CeVBr6 (C2/m) | r2SCAN+U+rVV10 | electron mass within layers: 9.3 m_e | electron density of states mass: 11 m_e | effective density of conduction states at 300 K: 8.8e+20 per cm³ | distance to the next conduction band of its spin: 0.01 eV | distance to the conduction bottom of the other spin: 0.39 eV | hole mass: 2.5 m_e
MnRhRuZr (F-43m, no. 216) | r²SCAN | absorption of a small sphere in water (400 to 700 nm): 11 μm²/μm³ | absorption of a small sphere in water (700 to 1350 nm): 4.1 μm²/μm³
CuIn2Mg (Cmcm, no. 63) | r²SCAN | elastic constant (C11): 101 GPa | elastic constant (C12): 38.3 GPa | elastic constant (C13): 55.3 GPa | elastic constant (C22): 119 GPa | elastic constant (C23): 49.1 GPa | elastic constant (C33): 97.1 GPa
AlMnRu2 (P4/mmm, no. 123) | r²SCAN | log moment slope with log volume: 1.03 | hydrostatic bulk modulus: 215 GPa
AgCuSnTe3 (P21/m, no. 11) | r2SCAN+rVV10 | elastic constant (C11): 74.4 GPa | elastic constant (C12): 43.1 GPa | elastic constant (C13): 16.1 GPa | elastic constant (C22): 94.9 GPa | elastic constant (C23): 37.0 GPa | elastic constant (C33): 77.1 GPa
Br2Cl2SeTl6 (C2/m, no. 12) | r2SCAN+rVV10 | field gradient Vzz (Cl): -2.37 ×10²¹ V/m² | field gradient's asymmetry (Cl): 0.14 | quadrupole coupling size (Cl): 4.69 MHz | highest NQR line (Cl): 2.35 MHz
Li4P2O7 (P-1) | HSE | computed least direct gap: 7.72 eV | computed band gap with spin-orbit coupling: 7.69 eV
Mg5Pd4Rh (P4/mmm, no. 123) | r²SCAN | bulk modulus: 109 GPa